Hf1 Se8 Ti1 Zr2 [C2/m, no. 12]
functional: PET-OMat-S (machine-learned potential)
remark: doubtful: it includes the strain energy of another functional's geometry
formation energy: -1.27 eV atom⁻¹